Relaxed structures from a DFT study of C on N's site next to Mg on B's site in BN (F-43m)

They can include metastable forms and reference structures, such as a clean host or a free molecule. Learned potentials proposed many of the starting structures, and made any amorphous part.

A periodic cell (B127CMgN127, charge -1, net moment 1 μB), relaxed in DD-r2SCAN (22.4% exact exchange):
256
Lattice="-7.1836 7.1836 7.1836 7.1836 -7.1836 7.1836 7.1836 7.1836 -7.1836" pbc="T T T"
N 4.487 4.499 -4.48
N 6.283 6.284 -4.49
N 4.49 8.079 -4.489
B 3.588 3.596 -3.587
B 5.384 5.39 -3.589
B 8.964 5.378 -3.601
B 7.182 7.181 -3.592
B 5.388 8.974 -3.587
N 4.489 2.693 -2.693
N 9.834 4.447 -2.7
N 2.695 4.489 -2.691
N 6.283 4.489 -2.695
N 4.489 6.287 -2.692
N 8.077 6.283 -2.696
N 6.284 8.078 -2.691
N 4.489 9.877 -2.693
B 1.809 3.577 -1.789
B 5.386 3.591 -1.797
B 8.961 3.575 -1.799
B 3.59 5.387 -1.795
B 7.182 5.387 -1.798
B 5.386 7.183 -1.796
B 3.589 8.978 -1.798
B 1.805 10.786 -1.804
N 2.704 2.682 -0.897
N 6.284 2.693 -0.9
N 9.875 2.689 -0.899
N 0.936 4.45 -0.889
N 4.49 4.49 -0.9
N 8.075 4.488 -0.899
N 2.696 6.282 -0.896
N 6.284 6.287 -0.901
N 4.488 8.078 -0.901
N 2.693 9.875 -0.902
B 7.183 0.002 -0.001
B 1.799 1.79 0.001
B 5.388 1.796 -0.001
B 8.983 1.796 -0.006
B 0.01 3.577 0.012
B 3.596 3.588 0
B 7.183 3.596 -0.006
B 1.808 5.376 0.01
B 5.388 5.392 -0.005
B 0.019 7.144 0.021
B 3.589 7.18 -0.001
B 1.788 8.971 -0.008
B 5.384 8.974 -0.005
B 3.587 10.769 -0.006
B 1.788 12.567 -0.007
N 11.672 -0.898 0.898
N 2.691 0.896 0.893
N 6.288 0.901 0.892
N 9.888 0.898 0.887
N 13.467 0.895 0.898
N 0.904 2.682 0.905
N 4.492 2.699 0.89
N 8.087 2.701 0.887
N 11.675 2.686 0.904
N -0.891 4.45 0.938
N 2.703 4.483 0.905
N 6.285 4.501 0.887
N 0.931 6.276 0.932
N 4.489 6.286 0.898
N 8.072 6.289 0.904
N 2.693 8.077 0.896
N 6.282 8.081 0.898
N 0.89 9.871 0.892
N 4.486 9.865 0.886
N 2.684 11.665 0.887
N 0.884 13.467 0.886
B 7.187 -1.791 1.792
B 10.772 -1.791 1.801
B 1.778 -0.004 1.779
B 5.388 0.001 1.797
B 8.993 0.006 1.781
B 12.57 -0.002 1.796
B 0 1.79 1.801
B 3.596 1.8 1.792
B 7.194 1.807 1.781
B 10.78 1.795 1.793
B -1.791 3.576 1.811
B 1.801 3.586 1.802
B 5.393 3.606 1.781
B 8.984 3.598 1.791
B 0.009 5.376 1.81
B 3.595 5.385 1.801
B 7.182 5.393 1.793
B 1.805 7.175 1.807
B 5.385 7.183 1.796
B -0.009 8.971 1.789
B 3.587 8.972 1.79
B -1.805 10.786 1.807
B 1.786 10.767 1.788
B -0.008 12.567 1.79
N 8.08 -2.692 2.696
N 2.65 -0.904 2.652
N 6.302 -0.896 2.674
N 9.879 -0.896 2.693
N 0.892 0.896 2.693
N 4.49 0.915 2.674
N 8.12 0.906 2.655
N -0.899 2.682 2.706
N 2.694 2.694 2.696
N 6.293 2.733 2.655
N 9.887 2.7 2.688
N -2.692 4.489 2.697
N 0.903 4.483 2.705
N 4.491 4.492 2.693
N 8.087 4.5 2.688
N -0.897 6.282 2.697
N 2.702 6.284 2.703
N 6.282 6.287 2.695
N 0.895 8.077 2.694
N 4.487 8.08 2.693
N -0.904 9.875 2.694
N 2.684 9.866 2.686
N 0.885 11.665 2.686
B 7.187 -3.597 3.598
B 5.406 -1.836 3.553
B 8.975 -1.792 3.596
B 3.551 0.019 3.553
B 7.213 0.035 3.559
B 10.774 0.001 3.592
B 1.79 1.8 3.598
B 5.422 1.826 3.559
B 8.992 1.806 3.581
B -3.588 3.596 3.59
B -0.002 3.588 3.598
B 3.595 3.589 3.596
B 7.192 3.605 3.581
B -1.796 5.387 3.592
B 1.799 5.385 3.597
B 5.387 5.387 3.592
B -0.003 7.18 3.591
B 3.593 7.181 3.595
B 7.177 7.185 3.596
B -1.8 8.978 3.591
B 1.788 8.972 3.588
B 5.384 8.979 3.592
B -0.008 10.769 3.588
B 3.581 10.761 3.582
C 4.289 -1.097 4.291
N 6.422 1.036 4.339
N 6.302 -2.714 4.492
N 8.086 -0.897 4.492
N 2.672 0.915 4.492
N 9.879 0.899 4.487
N 0.889 2.699 4.493
N 4.49 2.699 4.492
N 8.114 2.728 4.481
N -4.482 4.499 4.489
N -0.902 4.49 4.491
N 2.692 4.492 4.493
N 6.286 4.493 4.487
N -2.694 6.287 4.49
N 0.896 6.286 4.491
N 4.49 6.285 4.491
N 8.08 6.286 4.49
N -4.49 8.079 4.491
N -0.903 8.078 4.49
N 2.692 8.08 4.489
N 6.281 8.081 4.492
N 0.884 9.864 4.488
N 4.486 9.874 4.487
B 7.203 1.816 5.348
B 7.183 -5.389 5.39
B 5.388 -3.591 5.389
B 3.551 -1.836 5.407
B 7.213 -1.829 5.423
B 1.795 0.001 5.389
Mg 5.362 -0.025 5.363
B 8.975 -0.002 5.386
B -0.003 1.796 5.39
B 3.558 1.826 5.423
B -1.799 3.591 5.388
B 1.78 3.606 5.394
B 5.385 3.588 5.386
B -3.59 5.39 5.386
B -0.006 5.392 5.389
B 3.591 5.387 5.389
B 7.181 5.386 5.385
B -1.798 7.183 5.388
B 1.794 7.183 5.387
B 5.386 7.183 5.387
B -3.589 8.974 5.389
B -0.007 8.974 5.385
B 3.59 8.979 5.386
N 6.288 -4.496 6.29
N 4.49 -2.714 6.304
N 2.672 -0.896 6.304
N 0.891 0.901 6.29
N 8.081 0.891 6.28
N -0.902 2.693 6.285
N 2.653 2.733 6.295
N 6.278 2.694 6.28
N -2.696 4.489 6.284
N 0.885 4.501 6.286
N 4.485 4.493 6.288
N 8.078 4.49 6.281
N -4.492 6.284 6.284
N -0.902 6.287 6.285
N 2.693 6.287 6.284
N 6.281 6.285 6.283
N -2.693 8.078 6.285
N 0.896 8.081 6.283
N 4.491 8.081 6.283
N 6.422 -1.05 6.424
N 4.337 1.036 6.424
B 5.388 -5.389 7.185
B 3.596 -3.597 7.188
B 1.79 -1.791 7.188
B 5.422 -1.829 7.214
B -0.003 0.002 7.185
B 3.558 0.035 7.214
B 1.78 1.807 7.195
B 5.347 1.816 7.204
B -0.007 3.596 7.185
B 3.579 3.605 7.194
B 7.174 3.585 7.176
B -1.799 5.387 7.184
B 1.792 5.393 7.183
B 5.383 5.386 7.182
B -3.594 7.181 7.184
B 3.595 7.185 7.179
B 7.177 7.181 7.179
N 2.694 -2.692 8.082
N 4.49 -0.897 8.087
N 2.653 0.906 8.122
N 6.278 0.891 8.082
N 0.885 2.701 8.089
N 4.479 2.728 8.116
N -0.901 4.488 8.077
N 2.686 4.5 8.088
N 6.28 4.49 8.08
N -2.698 6.283 8.079
N 0.902 6.289 8.074
B 3.595 -1.792 8.977
B 1.78 0.006 8.995
B 5.385 -0.002 8.976
B -0.007 1.796 8.985
B 3.579 1.806 8.993
B -1.801 3.575 8.963
B 1.789 3.598 8.986
B -3.603 5.378 8.965
N -2.701 4.447 9.836
N 2.692 -0.896 9.881
N 0.885 0.898 9.889
N 4.485 0.899 9.881
N -0.901 2.689 9.877
N 2.686 2.7 9.888
B 1.799 -1.791 10.774
B 3.591 0.001 10.775
B 1.792 1.795 10.782
N 0.902 2.686 11.677
B 1.794 -0.002 12.571
N 0.896 0.895 13.469

A periodic cell (B127CMgN127, charge +1, net moment 1 μB), relaxed in r2SCAN:
256
Lattice="-7.2192 7.2192 7.2192 7.2192 -7.2192 7.2192 7.2192 7.2192 -7.2192" pbc="T T T"
B 7.196 5.48 -5.449
N 8.086 4.633 -4.583
N 4.516 4.512 -4.511
N 6.303 6.344 -4.518
N 4.51 8.127 -4.508
B 3.613 3.61 -3.607
B 5.416 5.421 -3.616
B 3.611 7.222 -3.608
N 11.72 2.716 -2.706
N 2.708 4.513 -2.707
N 6.335 4.513 -2.717
N 4.514 6.319 -2.708
N 2.707 8.123 -2.705
N 4.505 9.925 -2.704
Mg 7.368 1.962 -1.954
B 1.807 3.609 -1.807
B 5.399 3.633 -1.777
B 9.126 3.687 -1.828
B 3.603 5.422 -1.806
B 7.23 5.419 -1.816
B 1.802 7.225 -1.804
B 5.42 7.216 -1.812
B 3.605 9.024 -1.807
N 2.709 2.709 -0.907
N 9.945 2.708 -0.904
N 4.488 4.541 -0.904
N 8.131 4.513 -0.921
N 2.701 6.322 -0.904
N 6.321 6.317 -0.907
N 0.906 8.128 -0.894
N 4.512 8.118 -0.903
N 2.703 9.927 -0.897
N 6.21 2.826 -0.796
B 3.612 0.008 -0.005
B 1.806 1.81 -0.007
B 5.407 1.835 0.007
B 9.043 1.795 0.017
B 3.605 3.613 0.002
B 7.191 3.633 0.016
B 1.803 5.405 -0.006
B 5.415 5.417 -0.001
B 0.002 7.217 -0.001
B 3.619 7.196 -0.021
B 1.799 9.039 0.001
B 5.428 9.006 -0.014
B 3.589 10.831 0.004
N 0.897 -0.869 0.879
N 4.512 -0.899 0.902
N 11.734 -0.904 0.905
N 2.708 0.912 0.896
N 6.324 0.904 0.899
N 9.949 0.892 0.923
N 0.901 2.708 0.898
N 4.491 2.712 0.923
N 8.122 2.705 0.898
N 2.703 4.509 0.902
N 6.319 4.541 0.926
N 0.904 6.3 0.892
N 4.512 6.316 0.902
N -0.901 8.116 0.902
N 2.706 8.12 0.914
N 6.317 8.118 0.902
N 0.901 9.935 0.913
N 4.484 9.916 0.93
N 2.701 11.735 0.913
B 3.734 8.868 1.68
B 3.609 -1.79 1.806
B 7.216 -1.815 1.819
B 10.831 -1.806 1.808
B 1.806 0.023 1.792
B 5.419 0.008 1.802
B 9.027 -0.007 1.815
B 12.627 0.014 1.804
B -0.002 1.81 1.801
B 3.606 1.814 1.809
B 7.221 1.804 1.801
B 10.834 1.81 1.814
B 1.803 3.604 1.805
B 5.412 3.613 1.809
B 9.021 3.61 1.801
B -0.002 5.389 1.793
B 3.61 5.398 1.804
B 7.22 5.422 1.811
B 1.8 7.172 1.796
B 5.435 7.196 1.795
B -0.004 9.016 1.798
B 1.744 10.902 1.803
N 4.502 -2.703 2.713
N 8.121 -2.713 2.717
N 2.716 -0.872 2.699
N 6.317 -0.901 2.71
N 9.931 -0.907 2.714
N 0.901 0.912 2.704
N 4.518 0.912 2.706
N 8.125 0.901 2.708
N -0.906 2.707 2.708
N 2.702 2.707 2.712
N 6.321 2.709 2.706
N 9.923 2.707 2.706
N 0.899 4.501 2.707
N 4.512 4.509 2.711
N 8.121 4.513 2.706
N -0.917 6.269 2.678
N 2.709 6.294 2.705
N 6.318 6.322 2.713
N 0.896 8.054 2.681
N 4.5 8.12 2.708
N -0.901 9.927 2.689
N 2.448 10.116 2.967
B 0.023 10.907 3.508
B 7.22 -3.608 3.616
B 5.42 -1.79 3.617
B 9.025 -1.806 3.615
B 1.814 -1.733 3.6
B -0.004 0.017 3.605
B 3.622 0.023 3.608
B 7.223 0.004 3.611
B -1.807 1.809 3.612
B 1.803 1.81 3.611
B 5.421 1.81 3.608
B 9.023 1.805 3.609
B -0.005 3.604 3.612
B 3.609 3.604 3.611
B 7.221 3.609 3.607
B 10.82 3.606 3.61
B -1.82 5.393 3.606
B 1.802 5.391 3.612
B 5.42 5.405 3.611
B 9.019 5.413 3.609
B -0.033 7.156 3.586
B 3.618 7.172 3.614
B 1.815 8.818 3.6
B -1.822 9.014 3.59
B 3.611 -3.537 3.67
C 1.316 10.157 4.098
N -1.015 7.98 4.382
N 8.12 -4.511 4.51
N 6.316 -2.703 4.514
N 2.777 -2.586 4.547
N 0.904 -0.878 4.51
N 4.535 -0.869 4.517
N 8.123 -0.9 4.515
N -0.905 0.908 4.514
N 2.711 0.912 4.514
N 6.327 0.912 4.514
N 0.897 2.706 4.517
N 4.516 2.708 4.513
N 8.123 2.708 4.513
N -0.912 4.501 4.516
N 2.707 4.501 4.515
N 6.321 4.509 4.511
N 9.917 4.506 4.513
N -2.735 6.285 4.507
N 0.898 6.288 4.516
N 4.522 6.3 4.51
N 2.733 8.054 4.519
N 6.308 8.128 4.508
N -2.704 9.924 4.511
B 7.218 -5.409 5.41
B 5.417 -3.6 5.421
B 7.222 -1.802 5.416
B 3.644 -1.739 5.437
B 1.809 0.017 5.418
B 5.429 0.018 5.416
B -0.002 1.806 5.416
B 3.613 1.81 5.416
B 7.223 1.81 5.416
B -1.815 3.606 5.42
B 1.802 3.604 5.419
B 5.42 3.605 5.413
B 9.017 3.611 5.413
B -3.624 5.404 5.417
B -0.007 5.4 5.421
B 3.621 5.389 5.416
B 7.218 5.417 5.411
B -1.819 7.203 5.401
B 1.828 7.156 5.448
B 5.415 7.217 5.412
B -3.606 9.023 5.412
B 3.616 9.016 5.419
N 8.119 -6.307 6.306
N 6.314 -4.51 6.312
N 4.522 -2.693 6.323
N 8.123 -2.71 6.312
N 2.713 -0.876 6.33
N 6.323 -0.898 6.319
N 0.901 0.908 6.319
N 4.517 0.911 6.321
N -0.912 2.704 6.326
N 2.706 2.707 6.32
N 6.321 2.709 6.319
N -2.718 4.503 6.328
N 0.898 4.501 6.326
N 4.519 4.502 6.316
N 8.119 4.516 6.317
N -4.515 6.318 6.316
N -0.904 6.306 6.318
N 2.736 6.269 6.331
N 6.315 6.321 6.31
N -2.704 8.124 6.31
N 4.512 8.116 6.315
N 1.032 7.98 6.429
B 7.217 -7.202 7.204
B 5.414 -5.412 7.217
B 3.62 -3.604 7.224
B 7.22 -3.614 7.214
B 1.811 -1.798 7.217
B 5.421 -1.803 7.221
B 0.007 -0.003 7.214
B 3.61 0.014 7.225
B 1.802 1.809 7.221
B 5.416 1.807 7.219
B -0.005 3.606 7.23
B 3.611 3.605 7.22
B 7.213 3.619 7.217
B -5.422 5.43 7.213
B -1.81 5.413 7.224
B 1.808 5.393 7.234
B 5.413 5.416 7.212
B 0.013 7.203 7.233
B 3.618 7.208 7.226
N 6.313 -6.309 8.116
N 4.513 -4.512 8.122
N 2.706 -2.707 8.117
N 6.317 -2.717 8.115
N 0.903 -0.9 8.119
N 4.509 -0.904 8.118
N 2.703 0.908 8.123
N 0.898 2.706 8.128
N 4.511 2.707 8.12
N -0.914 4.503 8.132
N 2.711 4.501 8.131
N 6.31 4.526 8.112
N 0.907 6.285 8.149
B 5.414 -3.614 9.022
B 3.606 -1.806 9.022
B 1.803 0.002 9.022
B 5.407 -0.011 9.015
B 0.002 1.805 9.028
B 3.601 1.81 9.018
B -1.809 3.612 9.044
B 1.804 3.606 9.032
B 5.41 3.615 9.013
N 4.502 -2.719 9.922
N 2.7 -0.907 9.922
N 0.9 0.904 9.927
N 4.491 0.892 9.904
N -0.909 2.708 9.931
N 2.708 2.707 9.929
B -0.002 0.006 10.831
B 3.599 -0.007 10.825
B -1.807 1.819 10.834
B 1.805 1.805 10.83
N 0.899 -0.9 11.729
N 2.706 0.901 11.728
B 1.803 0.004 12.63

A periodic cell (B127CMgN127), relaxed in r2SCAN:
256
Lattice="-7.2192 7.2192 7.2192 7.2192 -7.2192 7.2192 7.2192 7.2192 -7.2192" pbc="T T T"
N 8.116 6.32 -6.312
B 7.205 5.446 -5.401
N 8.095 4.547 -4.477
N 6.307 6.33 -4.503
B 7.205 3.623 -3.578
B 5.403 5.425 -3.599
N 4.505 2.709 -2.7
N 8.116 2.712 -2.704
N 6.307 4.521 -2.694
N 4.505 6.323 -2.701
B 3.603 1.803 -1.798
B 7.216 1.806 -1.8
B 10.828 1.805 -1.803
B 5.406 3.612 -1.794
B 9.022 3.612 -1.8
B 3.601 5.42 -1.797
B 7.216 5.422 -1.794
B 5.408 7.227 -1.797
B 3.626 9.058 -1.821
B 1.842 10.86 -1.841
N 2.835 10.078 -1.031
N 0.903 0.903 -0.899
N 4.51 0.904 -0.901
N 8.122 0.906 -0.902
N 11.729 0.904 -0.901
N 2.705 2.707 -0.9
N 6.314 2.708 -0.9
N 9.922 2.707 -0.902
N 4.509 4.512 -0.898
N 8.12 4.514 -0.9
N 2.7 6.318 -0.895
N 6.317 6.319 -0.898
N 4.51 8.129 -0.895
B -0.003 0.004 0.002
B 3.609 0.002 0.001
B 7.222 0.005 0
B 10.822 0.006 -0.001
B 1.803 1.805 0.001
B 5.413 1.805 0.003
B 9.022 1.806 0.001
B -0.001 3.61 -0.001
B 3.607 3.61 0.004
B 7.221 3.607 0.004
B 10.824 3.607 0
B 1.803 5.415 0.001
B 5.423 5.405 0.008
B 3.626 7.202 0.034
Mg 1.752 9.077 0.053
N 4.516 -0.896 0.901
N 8.121 -0.901 0.902
N 11.724 -0.896 0.905
N -0.905 0.904 0.903
N 2.703 0.903 0.902
N 6.316 0.904 0.902
N 9.924 0.904 0.902
N 0.903 2.707 0.901
N 4.51 2.706 0.903
N 8.122 2.706 0.902
N 2.708 4.509 0.906
N 6.324 4.504 0.904
N 9.924 4.512 0.902
N 0.904 6.311 0.901
N 4.541 6.288 0.911
N 2.835 7.993 1.054
C 0.646 10.182 1.158
B 3.62 -1.797 1.803
B 10.818 -1.797 1.807
B 1.803 0.004 1.807
B 5.412 0.001 1.801
B 9.02 0.002 1.805
B 12.625 0.011 1.807
B 0.002 1.809 1.803
B 3.604 1.805 1.802
B 7.219 1.804 1.805
B 10.827 1.808 1.805
B -1.802 3.611 1.801
B 1.805 3.61 1.805
B 5.417 3.605 1.806
B 9.024 3.61 1.805
B 0.003 5.414 1.802
B 3.619 5.401 1.815
B 7.223 5.411 1.806
B 1.842 7.183 1.836
B 5.428 7.21 1.815
B -0.039 8.975 1.843
B 3.646 8.987 1.836
B 1.853 10.867 1.843
N 11.717 -2.698 2.716
N 2.706 -0.899 2.709
N 6.311 -0.908 2.698
N 9.922 -0.9 2.707
N 0.901 0.904 2.709
N 4.501 0.903 2.697
N 8.118 0.901 2.704
N 11.728 0.906 2.707
N -0.895 2.708 2.7
N 2.705 2.706 2.707
N 6.315 2.705 2.705
N 9.928 2.71 2.704
N 0.904 4.509 2.708
N 4.517 4.503 2.713
N 8.123 4.513 2.705
N -0.902 6.316 2.707
N 2.714 6.279 2.745
N 6.325 6.312 2.713
N 0.902 8.107 2.725
N 4.549 8.115 2.745
N 2.722 9.927 2.725
N -0.937 9.952 2.742
B 3.62 -3.611 3.617
B 10.818 -3.607 3.617
B 1.817 -1.785 3.63
B 5.412 -1.809 3.606
B 9.016 -1.814 3.601
B -0.003 0.011 3.617
B 3.607 0.002 3.608
B 7.209 -0.009 3.596
B 10.82 0.008 3.616
B -1.796 1.813 3.601
B 1.804 1.807 3.611
B 5.4 1.8 3.594
B 9.023 1.806 3.611
B 0.004 3.611 3.606
B 3.608 3.605 3.612
B 7.222 3.606 3.609
B -1.801 5.417 3.606
B 1.809 5.399 3.624
B 5.418 5.41 3.612
B 0.001 7.209 3.617
B 3.62 7.209 3.623
B -1.825 9.011 3.63
B 1.805 9.023 3.615
N 4.516 -4.514 4.519
N 8.121 -4.513 4.513
N 2.706 -2.705 4.516
N 6.311 -2.716 4.507
N 9.922 -2.708 4.514
N 0.9 -0.896 4.519
N 4.502 -0.907 4.507
N 8.113 -0.932 4.483
N -0.903 0.906 4.514
N 2.705 0.904 4.513
N 6.279 0.896 4.475
N 9.919 0.909 4.514
N -2.679 2.716 4.483
N 0.903 2.707 4.513
N 4.505 2.706 4.508
N 8.123 2.705 4.506
N -0.894 4.518 4.507
N 2.707 4.502 4.523
N 6.317 4.511 4.511
N -2.703 6.326 4.507
N 0.904 6.313 4.519
N 4.517 6.312 4.522
N -4.514 8.123 4.513
N -0.905 8.123 4.516
N 2.708 8.121 4.516
B 7.222 -5.415 5.419
B 5.412 -3.614 5.416
B 9.02 -3.609 5.416
B 3.607 -1.807 5.417
B 7.209 -1.819 5.405
B 1.806 0.006 5.421
B 5.4 -0.01 5.404
B 8.99 -0.017 5.398
B -0.001 1.808 5.416
B 3.608 1.805 5.415
B 7.188 1.768 5.378
B -1.792 3.619 5.405
B 1.805 3.607 5.419
B 5.406 3.608 5.404
B -3.6 5.428 5.404
B 0.004 5.416 5.416
B 3.607 5.413 5.417
B 7.22 5.422 5.404
B -5.415 7.221 5.415
B -1.804 7.222 5.417
B 1.804 7.219 5.416
B 5.416 7.222 5.417
N 7.97 0.774 6.189
N 6.316 -4.513 6.319
N 4.501 -2.717 6.317
N 8.118 -2.71 6.315
N 2.705 -0.901 6.318
N 6.279 -0.94 6.31
N 0.902 0.904 6.319
N 4.508 0.901 6.316
N -0.9 2.71 6.315
N 2.707 2.707 6.32
N 6.298 2.707 6.302
N -2.67 4.55 6.31
N 0.903 4.512 6.319
N 4.508 4.514 6.318
N 8.121 4.53 6.302
N -4.511 6.32 6.316
N -0.893 6.328 6.317
N 2.705 6.318 6.318
N 6.314 6.32 6.318
B 5.413 -5.412 7.22
B 1.804 -1.803 7.222
B 5.4 -1.82 7.214
B -0.001 0.002 7.223
B 3.608 0 7.22
B 7.188 -0.037 7.182
B -1.806 1.806 7.22
B 1.804 1.806 7.221
B 5.409 1.804 7.219
B -3.574 3.64 7.182
B -0.001 3.61 7.219
B 3.605 3.612 7.221
B 7.18 3.648 7.171
B -5.414 5.42 7.219
B -1.79 5.429 7.214
B 1.802 5.416 7.22
B 5.394 5.435 7.206
N 4.51 -4.512 8.121
N 6.315 -2.71 8.12
N 0.903 -0.901 8.122
N 4.505 -0.906 8.12
N -0.9 0.901 8.125
N 2.707 0.906 8.121
N 6.298 0.888 8.122
N -2.702 2.705 8.12
N 0.902 2.706 8.121
N 4.508 2.712 8.126
N -4.498 4.53 8.122
N -0.9 4.513 8.12
N 2.705 4.514 8.122
N 6.282 4.547 8.147
B 3.608 -1.803 9.02
B 1.805 0.005 9.021
B 5.406 -0.01 9.023
B -0.001 1.804 9.024
B 3.605 1.806 9.027
B -1.804 3.606 9.021
B 1.801 3.607 9.022
B 5.383 3.623 9.038
B -0.002 5.411 9.02
N 4.517 -2.702 9.917
N 2.707 -0.892 9.917
N 0.903 0.904 9.926
N 4.508 0.903 9.929
N -0.9 2.705 9.928
N 2.705 2.708 9.928
N -2.707 4.511 9.926
N 0.901 4.504 9.919
B 3.619 -3.6 10.815
B 1.809 -1.791 10.814
B 0.004 0.001 10.831
B 3.607 0.002 10.827
B -1.79 1.8 10.843
B 1.802 1.805 10.83
B -0.002 3.605 10.825
N 2.714 -2.669 11.694
N 0.904 -0.896 11.727
N -0.893 0.903 11.742
